Simulation summary

At the r²SCAN+rVV10 level, La₃GeTe₂ (space group C2/c, monoclinic) shows a states at Fermi level with spin-orbit coupling of 0.36 per eV per atom.

According to r²SCAN, Rh₉HfSc₂ (space group P4/mmm, tetragonal) has a states at Fermi level with spin-orbit coupling of 0.94 per eV per atom and a cohesive energy with spin-orbit coupling of 5.80 eV/atom.

According to r²SCAN+rVV10, RhOsLa₄Cl₂ (space group P2/m, monoclinic) has a states at Fermi level with spin-orbit coupling of 0.39 per eV per atom and a cohesive energy with spin-orbit coupling of 5.40 eV/atom.

According to r²SCAN, SrAu11Ge (space group C2/m) has a states at Fermi level with spin-orbit coupling of 0.29 per eV per atom.